Relaxed structures from a DFT study of LiTaO3 (R3c); LiNbO3-type structure, in biaxial tension in (0001)

They can include metastable forms, forms that only their symmetry keeps from distorting, and reference structures, such as a clean host or a free molecule. Many lattices were held, and may come from another functional.

The crystal (LiTaO3), relaxed in r2SCAN with its biaxial tensile strain held at 0.8% and its other strains free:
{"group": "R3c", "cell": {"a": 5.177, "c": 13.734}, "sites": [["Li", "6a", 0, 0, 0.2213], ["O", "18b", 0.01, 0.3832, 0.2679], ["Ta", "6a", 0, 0, 0.004]]}

The crystal (LiTaO3), relaxed in r2SCAN with its biaxial tensile strain held at 2% and its other strains free:
{"group": "R3c", "cell": {"a": 5.238, "c": 13.646}, "sites": [["Li", "6a", 0, 0, 0.2227], ["O", "18b", 0.0093, 0.388, 0.2675], ["Ta", "6a", 0, 0, 0.0037]]}

The crystal (LiTaO3), relaxed in r2SCAN with its biaxial tensile strain held at 4% and its other strains free:
{"group": "R3c", "cell": {"a": 5.341, "c": 13.509}, "sites": [["Li", "6a", 0, 0, 0.2236], ["O", "18b", 0.0085, 0.3971, 0.2673], ["Ta", "6a", 0, 0, 0.0035]]}

The crystal (LiTaO3), relaxed in r2SCAN with its biaxial tensile strain held at 6% and its other strains free:
{"group": "R3c", "cell": {"a": 5.444, "c": 13.408}, "sites": [["Li", "6a", 0, 0, 0.2774], ["O", "18b", 0.0751, 0.3415, 0.0656], ["Ta", "6a", 0, 0, 0.4968]]}

The crystal (LiTaO3), relaxed in r2SCAN with its biaxial tensile strain held at 8% and its other strains free:
{"group": "R3c", "cell": {"a": 5.547, "c": 13.36}, "sites": [["Li", "6a", 0, 0, 0.2808], ["O", "18b", 0.0902, 0.3416, 0.0644], ["Ta", "6a", 0, 0, 0.497]]}

The crystal (LiTaO3), relaxed in r2SCAN with its biaxial tensile strain held at 10% and its other strains free:
{"group": "R3c", "cell": {"a": 5.649, "c": 13.388}, "sites": [["Li", "6a", 0, 0, 0.2864], ["O", "18b", 0.1136, 0.3423, 0.0625], ["Ta", "6a", 0, 0, 0.4969]]}

The crystal (LiTaO3), relaxed in r2SCAN with its biaxial tensile strain held at 12% and its other strains free:
{"group": "R3c", "cell": {"a": 5.752, "c": 13.476}, "sites": [["Li", "6a", 0, 0, 0.2927], ["O", "18b", 0.1639, 0.3427, 0.0606], ["Ta", "6a", 0, 0, 0.4966]]}

The crystal (LiTaO3), relaxed in r2SCAN with its biaxial tensile strain held at 14% and its other strains free:
{"group": "R3c", "cell": {"a": 5.855, "c": 13.262}, "sites": [["Li", "6a", 0, 0, 0.2898], ["O", "18b", 0.1701, 0.3403, 0.0611], ["Ta", "6a", 0, 0, 0.4978]]}

The crystal (LiTaO3), relaxed in r2SCAN with its biaxial tensile strain held at 11.5% and its other strains free:
{"group": "R3c", "cell": {"a": 5.726, "c": 13.462}, "sites": [["Li", "6a", 0, 0, 0.2914], ["O", "18b", 0.145, 0.3427, 0.061], ["Ta", "6a", 0, 0, 0.4967]]}

The crystal (LiTaO3), relaxed in r2SCAN with its biaxial tensile strain held at 10.54% and its other strains free:
{"group": "R3c", "cell": {"a": 5.677, "c": 13.413}, "sites": [["Li", "6a", 0, 0, 0.2885], ["O", "18b", 0.1229, 0.3425, 0.0619], ["Ta", "6a", 0, 0, 0.4968]]}

The crystal (LiTaO3), relaxed in r2SCAN with its biaxial tensile strain held at 11% and its other strains free:
{"group": "R3c", "cell": {"a": 5.701, "c": 13.437}, "sites": [["Li", "6a", 0, 0, 0.2901], ["O", "18b", 0.1321, 0.3427, 0.0614], ["Ta", "6a", 0, 0, 0.4967]]}

The crystal (LiTaO3), relaxed in r2SCAN with its biaxial tensile strain held at 13% and its other strains free:
{"group": "R3c", "cell": {"a": 5.803, "c": 13.379}, "sites": [["Li", "6a", 0, 0, 0.2916], ["O", "18b", 0.1706, 0.3416, 0.5607], ["Ta", "6a", 0, 0, 0.4972]]}

The crystal (LiTaO3), relaxed in r2SCAN with its biaxial tensile strain held at 12.5% and its other strains free:
{"group": "R3c", "cell": {"a": 5.778, "c": 13.422}, "sites": [["Li", "6a", 0, 0, 0.2922], ["O", "18b", 0.1703, 0.3424, 0.5607], ["Ta", "6a", 0, 0, 0.4968]]}

The crystal (LiTaO3), relaxed in r2SCAN with its biaxial tensile strain held at 12.25% and its other strains free:
{"group": "R3c", "cell": {"a": 5.765, "c": 13.451}, "sites": [["Li", "6a", 0, 0, 0.2928], ["O", "18b", 0.1641, 0.3426, 0.5604], ["Ta", "6a", 0, 0, 0.4969]]}

The crystal (LiTaO3), relaxed in r2SCAN with its biaxial tensile strain held at 12.75% and its other strains free:
{"group": "R3c", "cell": {"a": 5.791, "c": 13.397}, "sites": [["Li", "6a", 0, 0, 0.2914], ["O", "18b", 0.1653, 0.3418, 0.0609], ["Ta", "6a", 0, 0, 0.497]]}

The crystal (LiTaO3), relaxed in r2SCAN with its biaxial tensile strain held at 13.5% and its other strains free:
{"group": "R3c", "cell": {"a": 5.829, "c": 13.32}, "sites": [["Li", "6a", 0, 0, 0.2905], ["O", "18b", 0.1698, 0.341, 0.561], ["Ta", "6a", 0, 0, 0.4976]]}

The crystal (LiTaO3), relaxed in r2SCAN with its biaxial tensile strain held at 13.25% and its other strains free:
{"group": "R3c", "cell": {"a": 5.816, "c": 13.358}, "sites": [["Li", "6a", 0, 0, 0.2914], ["O", "18b", 0.1639, 0.3412, 0.5608], ["Ta", "6a", 0, 0, 0.4974]]}

The crystal (LiTaO3), relaxed in r2SCAN with its biaxial tensile strain held at 13.75% and its other strains free:
{"group": "R3c", "cell": {"a": 5.842, "c": 13.29}, "sites": [["Li", "6a", 0, 0, 0.2899], ["O", "18b", 0.1638, 0.3403, 0.0612], ["Ta", "6a", 0, 0, 0.4976]]}

The crystal (LiTaO3), relaxed in r2SCAN with its biaxial tensile strain held at 16% and its other strains free:
{"group": "R3c", "cell": {"a": 5.957, "c": 13.161}, "sites": [["Li", "6a", 0, 0, 0.2897], ["O", "18b", 0.1672, 0.3368, 0.0607], ["Ta", "6a", 0, 0, 0.4992]]}

The crystal (LiTaO3), relaxed in r2SCAN with its biaxial tensile strain held at 15% and its other strains free:
{"group": "R3m", "cell": {"a": 5.906, "c": 6.601}, "sites": [["Li", "3a", 0, 0, 0.5789], ["O", "9b", 0.0054, 0.5027, 0.4554], ["Ta", "3a", 0, 0, 0.9968]]}

The crystal (LiTaO3), relaxed in r2SCAN with its biaxial tensile strain held at 14.5% and its other strains free:
{"group": "R3c", "cell": {"a": 5.88, "c": 13.244}, "sites": [["Li", "6a", 0, 0, 0.2898], ["O", "18b", 0.1691, 0.3395, 0.561], ["Ta", "6a", 0, 0, 0.4981]]}

The crystal (LiTaO3), relaxed in r2SCAN with its biaxial tensile strain held at 18% and its other strains free:
{"group": "R3c", "cell": {"a": 6.06, "c": 13.003}, "sites": [["Li", "6a", 0, 0, 0.2852], ["O", "18b", 0.001, 0.5002, 0.2284], ["Ta", "6a", 0, 0, 0.0006]]}

The crystal (LiTaO3), relaxed in r2SCAN with its biaxial tensile strain held at 20% and its other strains free:
{"group": "R3m", "cell": {"a": 6.163, "c": 6.444}, "sites": [["Li", "3a", 0, 0, 0.5636], ["O", "9b", 0.1697, 0.3394, 0.7913], ["Ta", "3a", 0, 0, 0.0044]]}

The crystal (LiTaO3), relaxed in r2SCAN with its biaxial tensile strain held at 24% and its other strains free:
{"group": "R3c", "cell": {"a": 6.368, "c": 12.602}, "sites": [["Li", "6a", 0, 0, 0.2287], ["O", "18b", 0.0304, 0.515, 0.2446], ["Ta", "6a", 0, 0, 0.0084]]}

The crystal (LiTaO3), relaxed in r2SCAN with its biaxial tensile strain held at 22% and its other strains free:
{"group": "R3m", "cell": {"a": 6.266, "c": 6.41}, "sites": [["Li", "3a", 0, 0, 0.5558], ["O", "9b", 0.1728, 0.3456, 0.7928], ["Ta", "3a", 0, 0, 0.0077]]}

The crystal (LiTaO3), relaxed in r2SCAN with its biaxial tensile strain held at 23.5% and its other strains free:
{"group": "R3m", "cell": {"a": 6.343, "c": 6.348}, "sites": [["Li", "3a", 0, 0, 0.5391], ["O", "9b", 0.1756, 0.3511, 0.7975], ["Ta", "3a", 0, 0, 0.0104]]}

The crystal (LiTaO3), relaxed in r2SCAN with its biaxial tensile strain held at 23% and its other strains free:
{"group": "R3c", "cell": {"a": 6.317, "c": 12.747}, "sites": [["Li", "6a", 0, 0, 0.2731], ["O", "18b", 0.0158, 0.5077, 0.7311], ["Ta", "6a", 0, 0, 0.0047]]}

The crystal (LiTaO3), relaxed in PBEsol with its biaxial tensile strain held at 0.8% and its other strains free:
{"group": "R3c", "cell": {"a": 5.184, "c": 13.711}, "sites": [["Li", "6a", 0, 0, 0.2221], ["O", "18b", 0.0101, 0.3844, 0.2676], ["Ta", "6a", 0, 0, 0.0043]]}

The crystal (LiTaO3), relaxed in PBEsol with its biaxial tensile strain held at 2% and its other strains free:
{"group": "R3c", "cell": {"a": 5.245, "c": 13.613}, "sites": [["Li", "6a", 0, 0, 0.2765], ["O", "18b", 0.0557, 0.3427, 0.0662], ["Ta", "6a", 0, 0, 0.4959]]}

The crystal (LiTaO3), relaxed in PBEsol with its biaxial tensile strain held at 4% and its other strains free:
{"group": "R3c", "cell": {"a": 5.348, "c": 13.484}, "sites": [["Li", "6a", 0, 0, 0.2235], ["O", "18b", 0.0088, 0.3986, 0.2672], ["Ta", "6a", 0, 0, 0.0038]]}

The crystal (LiTaO3), relaxed in PBEsol with its biaxial tensile strain held at 6% and its other strains free:
{"group": "R3c", "cell": {"a": 5.451, "c": 13.389}, "sites": [["Li", "6a", 0, 0, 0.2784], ["O", "18b", 0.0777, 0.3421, 0.0654], ["Ta", "6a", 0, 0, 0.4964]]}

The crystal (LiTaO3), relaxed in PBEsol with its biaxial tensile strain held at 8% and its other strains free:
{"group": "R3c", "cell": {"a": 5.554, "c": 13.367}, "sites": [["Li", "6a", 0, 0, 0.283], ["O", "18b", 0.0954, 0.3427, 0.0639], ["Ta", "6a", 0, 0, 0.4964]]}

The crystal (LiTaO3), relaxed in PBEsol with its biaxial tensile strain held at 12% and its other strains free:
{"group": "R3c", "cell": {"a": 5.76, "c": 13.42}, "sites": [["Li", "6a", 0, 0, 0.2924], ["O", "18b", 0.1701, 0.3431, 0.0608], ["Ta", "6a", 0, 0, 0.4963]]}

The crystal (LiTaO3), relaxed in PBEsol with its biaxial tensile strain held at 11% and its other strains free:
{"group": "R3c", "cell": {"a": 5.708, "c": 13.487}, "sites": [["Li", "6a", 0, 0, 0.2076], ["O", "18b", 0.0104, 0.4827, 0.2725], ["Ta", "6a", 0, 0, 0.004]]}

The crystal (LiTaO3), relaxed in PBEsol with its biaxial tensile strain held at 9.29% and its other strains free:
{"group": "R3c", "cell": {"a": 5.62, "c": 13.399}, "sites": [["Li", "6a", 0, 0, 0.2869], ["O", "18b", 0.1125, 0.3432, 0.0626], ["Ta", "6a", 0, 0, 0.4963]]}

The crystal (LiTaO3), relaxed in PBEsol with its biaxial tensile strain held at 10% and its other strains free:
{"group": "R3c", "cell": {"a": 5.657, "c": 13.426}, "sites": [["Li", "6a", 0, 0, 0.2891], ["O", "18b", 0.1236, 0.3434, 0.0619], ["Ta", "6a", 0, 0, 0.4962]]}

The crystal (LiTaO3), relaxed in RPBE with its biaxial tensile strain held at 0.8% and its other strains free:
{"group": "R3c", "cell": {"a": 5.289, "c": 13.984}, "sites": [["Li", "6a", 0, 0, 0.2789], ["O", "18b", 0.0565, 0.3413, 0.065], ["Ta", "6a", 0, 0, 0.4969]]}

The crystal (LiTaO3), relaxed in RPBE with its biaxial tensile strain held at 2% and its other strains free:
{"group": "R3c", "cell": {"a": 5.352, "c": 13.909}, "sites": [["Li", "6a", 0, 0, 0.2793], ["O", "18b", 0.0621, 0.3409, 0.0649], ["Ta", "6a", 0, 0, 0.4971]]}

The crystal (LiTaO3), relaxed in RPBE with its biaxial tensile strain held at 4% and its other strains free:
{"group": "R3c", "cell": {"a": 5.457, "c": 13.821}, "sites": [["Li", "6a", 0, 0, 0.2816], ["O", "18b", 0.0737, 0.3406, 0.064], ["Ta", "6a", 0, 0, 0.4972]]}

The crystal (LiTaO3), relaxed in RPBE with its biaxial tensile strain held at 6% and its other strains free:
{"group": "R3c", "cell": {"a": 5.562, "c": 13.801}, "sites": [["Li", "6a", 0, 0, 0.2136], ["O", "18b", 0.0076, 0.424, 0.2708], ["Ta", "6a", 0, 0, 0.0028]]}

The crystal (LiTaO3), relaxed in RPBE with its biaxial tensile strain held at 10% and its other strains free:
{"group": "R3c", "cell": {"a": 5.772, "c": 13.94}, "sites": [["Li", "6a", 0, 0, 0.2975], ["O", "18b", 0.1664, 0.3415, 0.0589], ["Ta", "6a", 0, 0, 0.4967]]}

The crystal (LiTaO3), relaxed in RPBE with its biaxial tensile strain held at 9% and its other strains free:
{"group": "R3c", "cell": {"a": 5.72, "c": 13.927}, "sites": [["Li", "6a", 0, 0, 0.2957], ["O", "18b", 0.1363, 0.3417, 0.0596], ["Ta", "6a", 0, 0, 0.4966]]}

The crystal (LiTaO3), relaxed in RPBE with its biaxial tensile strain held at 8% and its other strains free:
{"group": "R3c", "cell": {"a": 5.667, "c": 13.868}, "sites": [["Li", "6a", 0, 0, 0.2926], ["O", "18b", 0.1162, 0.3415, 0.0605], ["Ta", "6a", 0, 0, 0.4968]]}

The crystal (LiTaO3), relaxed in RPBE with its biaxial tensile strain held at 9.5% and its other strains free:
{"group": "R3c", "cell": {"a": 5.746, "c": 13.943}, "sites": [["Li", "6a", 0, 0, 0.297], ["O", "18b", 0.1484, 0.3417, 0.0591], ["Ta", "6a", 0, 0, 0.4967]]}

The crystal (LiTaO3), relaxed in RPBE with its biaxial tensile strain held at 12% and its other strains free:
{"group": "R3c", "cell": {"a": 5.877, "c": 13.789}, "sites": [["Li", "6a", 0, 0, 0.296], ["O", "18b", 0.1688, 0.3387, 0.559], ["Ta", "6a", 0, 0, 0.4979]]}

The crystal (LiTaO3), relaxed in RPBE with its biaxial tensile strain held at 11% and its other strains free:
{"group": "R3c", "cell": {"a": 5.824, "c": 13.854}, "sites": [["Li", "6a", 0, 0, 0.2966], ["O", "18b", 0.1689, 0.3402, 0.559], ["Ta", "6a", 0, 0, 0.4973]]}

The crystal (LiTaO3), relaxed in RPBE with its biaxial tensile strain held at 10.5% and its other strains free:
{"group": "R3c", "cell": {"a": 5.798, "c": 13.892}, "sites": [["Li", "6a", 0, 0, 0.2968], ["O", "18b", 0.1701, 0.3408, 0.0591], ["Ta", "6a", 0, 0, 0.497]]}

The crystal (LiTaO3), relaxed in RPBE with its biaxial tensile strain held at 10.25% and its other strains free:
{"group": "R3c", "cell": {"a": 5.785, "c": 13.914}, "sites": [["Li", "6a", 0, 0, 0.297], ["O", "18b", 0.1697, 0.3411, 0.559], ["Ta", "6a", 0, 0, 0.4969]]}

The crystal (LiTaO3), relaxed in RPBE with its biaxial tensile strain held at 14% and its other strains free:
{"group": "R3c", "cell": {"a": 5.982, "c": 13.665}, "sites": [["Li", "6a", 0, 0, 0.2951], ["O", "18b", 0.1671, 0.3353, 0.5589], ["Ta", "6a", 0, 0, 0.4993]]}

The crystal (LiTaO3), relaxed in RPBE with its biaxial tensile strain held at 16% and its other strains free:
{"group": "R3c", "cell": {"a": 6.087, "c": 13.616}, "sites": [["Li", "6a", 0, 0, 0.2947], ["O", "18b", 0.0022, 0.5009, 0.2251], ["Ta", "6a", 0, 0, 0.0009]]}

The crystal (LiTaO3), relaxed in RPBE with its biaxial tensile strain held at 18% and its other strains free:
{"group": "R3m", "cell": {"a": 6.192, "c": 6.808}, "sites": [["Li", "3a", 0, 0, 0.5895], ["O", "9b", 0.1701, 0.3402, 0.7825], ["Ta", "3a", 0, 0, 0.0048]]}

The crystal (LiTaO3), relaxed in RPBE with its biaxial tensile strain held at 22% and its other strains free:
{"group": "R3c", "cell": {"a": 6.402, "c": 13.785}, "sites": [["Li", "6a", 0, 0, 0.2959], ["O", "18b", 0.0175, 0.5086, 0.2233], ["Ta", "6a", 0, 0, 0.0053]]}

The crystal (LiTaO3), relaxed in RPBE with its biaxial tensile strain held at 24% and its other strains free:
{"group": "R3c", "cell": {"a": 6.507, "c": 13.931}, "sites": [["Li", "6a", 0, 0, 0.2967], ["O", "18b", 0.0227, 0.5112, 0.2226], ["Ta", "6a", 0, 0, 0.0066]]}

The crystal (LiTaO3), relaxed in RPBE with its biaxial tensile strain held at 20% and its other strains free:
{"group": "R3m", "cell": {"a": 6.297, "c": 6.833}, "sites": [["Li", "3a", 0, 0, 0.5898], ["O", "9b", 0.1727, 0.3454, 0.7815], ["Ta", "3a", 0, 0, 0.0078]]}
